Computed values

HSE06 predicts that orthorhombic Pt₅Ga₃ in Pbam, #55 (ε_[001] = -2%, uniaxial) has a density of states within about 0.4 eV of the Fermi level of 0.222 states/eV per atom, an energy relative to the unstrained cell of 2.721 meV/atom and a uniaxial stress, positive in tension of -2.848 GPa.
rev-vdW-DF2 gives tetragonal MnFeSe₂ in P4̄m2, #115 (ε_[001] = -1.5%, uniaxial) a density of states within about 0.2 eV of the Fermi level of 0.885 states/eV per atom, a mean Fermi velocity of 2.327 10⁵ m/s, a spin polarisation near the Fermi level of 4.90 %, a largest spin moment on one atom of 1.587 μB, an energy relative to the unstrained cell of 0.563 meV/atom and a uniaxial stress, positive in tension of -0.635 GPa.
r2SCAN predicts that LaPtSbO6 in P-31c has an energy relative to the P312 order of -0.105 meV/atom.
rev-vdW-DF2 predicts that monoclinic Nb₂S₉ in C2/c, #15 has a formation energy of -0.73 eV/atom.
r2SCAN gives marcasite-type NiAs₂ a longest distance from Ni to its first shell of neighbours of 2.385 Å.
TM predicts that cubic Rb₂UBr₆ in Fm3̄m, #225 (remark: doubtful: it includes the strain energy of another functional's geometry) has a formation energy of -1.75 eV/atom.
PBEsol gives CuBiTe3 in Cmc21 a density of 6.953 g/cm³, a mean distance to the nearest neighbour of 2.690 Å, a lattice constant a of 4.385 Å, a lattice constant b of 19.51 Å, a lattice constant c of 7.319 Å and a mean distance from the Bi site to its 6 nearest neighbours of 3.140 Å.
rSCAN predicts that orthorhombic BaNiO₂ in Cmcm, #63 has a calculated band gap of 0.67 eV.
HSE06 gives tetragonal Mg₂GdLi in I4/mmm, #139 (fixed Mg₂GdAg cell) a magnetic moment of 0.00 μB/atom.
PET-OMat-S (machine-learned potential) gives triclinic V₃Mn₂ReCo₃Pt₃ in P1̄, #2 (under biaxial strain of +0.75% in the (100) plane) an energy relative to the unstrained cell of 1.486 meV/atom and a mean in-plane stress, positive in tension of 2.467 GPa.
r2SCAN predicts that Cd5Hg3S8 in P3m1 (+1.6% biaxial strain in the (11-20) plane, other dimensions held) has a hole mass (harmonic mean over directions) of 0.307 m_e, an energy relative to the unstrained cell of 4.709 meV/atom and a mean in-plane stress, positive in tension of 1.978 GPa.
PBEsol predicts that CdCu2I4 in I-42m (remark: doubtful) has a mean electronic relative permittivity of 5.893 and a long-wavelength refractive index (mean over directions) of 2.428.
r2SCAN predicts that monoclinic Ca₂Au₂Cu₃ in C2/m, #12 (uniaxial [001] strain of +2.4%, laterally clamped) has a density of states within about 0.2 eV of the Fermi level of 0.298 states/eV per atom, an energy relative to the unstrained cell of 3.113 meV/atom and a uniaxial stress, positive in tension of 2.442 GPa.
LDA gives tetragonal Nb₂TiMo in P4/mmm, #123 (ε_[001] = +1%, uniaxial) a density of states within about 0.2 eV of the Fermi level of 1.310 states/eV per atom, a mean Fermi velocity of 4.094 10⁵ m/s, an energy relative to the unstrained cell of 0.636 meV/atom and a uniaxial stress, positive in tension of 1.700 GPa.
PBEsol predicts that tetragonal Co₂AuCuN in P4/mmm, #123 (remark: not the ground state) has a magnetic moment of 0.00 μB/atom.
PBEsol gives tetragonal Ca₃BiClBr₂ in P4/mmm, #123 a bulk modulus of 32 GPa.